Calculated properties

Formula & Symmetry & Functional & Result \\
\hline
B2 Ni1 V1 & #62 & PBE & net magnetic moment μ 0.00 Bohr magnetons per atom \\
Fe1 H6 Mn1 Na2 & #160 & PBE & volume per atom 9.9 A^3/atom \\